Calculated properties

- cubic magnesium peroxide, (001) plane strained biaxially by -4.5%: GAM (remark: without LO-TO splitting) highest Γ-point phonon frequency 892 cm⁻¹
- CsKCd₂P₂ (P3̄m1): DFT (PBEsol) bulk modulus B 33 GPa
- TaAu (P4/nmm), SL with (m, n) = (4, 4): DFT (r2SCAN) electron-phonon resistivity at 300 K 29.3 uOhm cm
- YCO (C2/m): SevenNet-l3i5 (machine-learned potential) volume per atom 14.3 Å3/atom
- hcp gold, uniaxially strained by +1% along [112̄0], zero transverse strain: DFT (LDA) density of states within about 0.2 eV of the Fermi energy 0.286 states/eV per atom, mean carrier speed at the Fermi energy 13.43 10⁵ m/s
- TiMo₅Al₂C₄ (P3m1): hybrid DFT (HSE06) density of states within about 0.4 eV of the Fermi energy 0.515 states/eV per atom
- TiAu3 (Fmmm): SevenNet-l3i5 (machine-learned potential) volume per atom 17.5 Å3/atom
- GeNb3C3Sn (Amm2): PET-MAD-S 1.6 (machine-learned potential) (remark: without LO-TO splitting) highest Γ-point phonon frequency 573 cm⁻¹
- ZrNbMo4 (P-3m1), on the lattice of WNbMo4: DFT (PBEsol) lowest Γ-point phonon frequency excluding acoustic modes (imaginary reported as negative) 179.4 cm⁻¹
- CuAu-type copper indium sulfide, (110) plane strained biaxially by +1.5%: BEEF-vdW theoretical energy gap 0.00 eV [lab value: unstrained CuInS2 (chalcopyrite, I-42d): band gap 1.43 eV]
- LuInC₃N₆ (R3c): r2SCAN+SOC heat of formation -0.50 eV/atom
- strontium oxide (SrO) (P6₃/mmc), constrained to the BaO lattice: DFT (r2SCAN) mean nearest-neighbor separation 2.741 Å, mean distance d_avg of the 6 nearest atoms from the Sr site 2.741 Å
- Ti₃RuRh₂ (P4/mmm): WC density of states within about 0.2 eV of the Fermi energy 1.014 states/eV per atom
- NaLi₂Nb₃O₆ (Cm): DFT (PBEsol) (remark: without LO-TO splitting) highest Γ-point phonon frequency 636 cm⁻¹
- Ga₂Al₂S₂TeSe₃ (P1): DFT (PBEsol) static dielectric constant ε_0 10.5
- Sn₂GeSi₇ (Imm2): rev-vdW-DF2 heat of formation 0.12 eV/atom